Simulation summary

## AlAs (F-43m) with Be replacing 1.56% of the Al atoms (3.4×10²⁰ cm⁻³), periodic array of neutral dopants, at the undoped r2SCAN lattice, site symmetry -43m
r²SCAN results
remark: not checked against measurements
average Be nearest-neighbor distance: 2.313 angstrom
Be off-center displacement: 0.00 angstrom
average nearest-neighbor distance of the replaced atom in the undoped crystal: 2.459 angstrom

## ZnO (space group P6_3mc) doped with 5.9×10²⁰ cm⁻³ of Be replacing 1.39% of the Zn atoms, periodic array of neutral dopants, at the undoped r2SCAN lattice, site symmetry 3m
r²SCAN results
remark: not checked against measurements
average Be nearest-neighbor distance: 1.705 angstrom
minimum nearest-neighbor bond length d_min of Be: 1.694 angstrom
longest bond distance from Be to its first coordination shell: 1.709 angstrom
Be off-center displacement: 0.02 angstrom
average nearest-neighbor distance of the replaced atom in the undoped crystal: 1.973 angstrom